At the r2SCAN+rVV10 level, Tl4ZrS4 (P-1) shows a formation energy of -0.95 eV atom⁻¹. At the r2SCAN+U+rVV10 level, Ni3(Se2O7)(SeO4)2 (C2/c) shows a formation energy of -0.86 eV atom⁻¹. At the r2SCAN level, Ge11O16 (P1) shows a formation energy of -1.51 eV atom⁻¹. According to r2SCAN+rVV10, Ca4Sc7HfZr4AsS23 (P1) has a formation energy of -2.09 eV atom⁻¹.